MnCu12Ga3 [P4/mmm] | r²SCAN | bulk modulus B0 145 GPa
Mg2Rh3Sb [P-3m1] | r²SCAN | bulk modulus B0 155 GPa